crystal  system  theory  remark  formation energy at the electrode's Fermi level (against double hcp La and hcp Zr) [eV]
La-for-Zr substitution in a monoclinic ZrO$_{2}$(010) stack with TiN(001) electrodes on both sides  10.7 angstrom from the electrode's outer atomic plane at interface no. 2, inside monoclinic ZrO$_{2}$, bonding partners 7 O, 9.2×10¹³ per square centimetre  HSE06  one site in one model; includes a wider rearrangement of the stack; a hybrid's energy for a metal is a doubtful reference; not checked against measurements  0.24